Calculated properties

| formula | symmetry | system | theory | remark | result | experiment |
|---|---|---|---|---|---|---|
| PtPdCo2 | C2/m | - | PBE | - | magnetization M 1.1 μB/atom | - |
| ScAl2BP4 | P3m1 | - | PBE | - | volume per atom 20 A^3/atom | - |
| Al3PAs2 | Cmc21 | +3% uniaxial strain along [010], other dimensions held | RPBE | - | directionally averaged hole effective mass (harmonic mean) 0.350 m0 | - |
| ZnCdSeTe | Pmm2 | +2% uniaxial strain along [010] | HSEsol | - | calculated bandgap energy 1.4 eV | - |
| Ni2Sn2O7 | Fd-3m | - | r2SCAN | - | highest spin moment of any atom 1.110 μB | - |
| In6Se5S | - | atomically thin sheet, -1% biaxial strain in its plane | MS2 | doubtful | directionally averaged hole effective mass (harmonic mean) 3.618 m0 | - |
| 4H-SiC | P63mc | +0.8% uniaxial strain along [1-100] | GW (G0W0@PBE) | - | calculated smallest valence-to-conduction band gap at the same k-point 4.253 eV | unstrained SiC (3C, F-43m): smallest direct gap 5.8 eV (X5v-X1c critical point transition, assigned with band calculation, reflectivity) |
| Ba2ZrSnO6 | P4/mmm | - | r2SCAN | - | directionally averaged hole effective mass (harmonic mean) 1.447 m0 | - |
| PtAgRhAl | Pmmm | - | AM05 | - | E_f -0.4 eV atom⁻¹ | - |
| Ir3O8 | Cmmm | - | LDA | - | DOS within ~0.4 eV of E_F 0.669 states/eV per atom | - |
| LaYCuS4 | I4mm | at 15 GPa | PBE | - | volume per atom 18 A^3/atom | - |
| L12 Cu3Au | Pm-3m | - | PET-OMAD-S (machine-learned potential) | without LO-TO splitting | highest phonon wavenumber at q = 0 (without LO–TO splitting) 218 cm^-1 | - |
| InAl2P2As | Imm2 | - | HSE06@PBE | - | calculated smallest valence-to-conduction band gap at the same k-point 2.233 eV | - |
| ordered Hf0.5Ti0.5O2 | P-4m2 | on the lattice of HfZrO4 | PBEsol | without LO-TO splitting | highest phonon wavenumber at q = 0 (without LO–TO splitting) 636 cm^-1 | - |
| SiSSe | P3m1 | +1.5% shear strain between [1-100] and [0001] | PBE+D3(BJ) | - | lowest optical-branch frequency at the BZ center (negative for an imaginary mode) 177.6 cm^-1; average electronic part of the relative permittivity 8.595; directionally averaged long-wavelength refractive index 2.932 | - |
| 3R-CaSi2 | - | started as R-3m (form 1) | PBE | - | DOS within ~0.2 eV of E_F 0.234 states/eV per atom; mean Fermi speed 4.033 10⁵ m/s | - |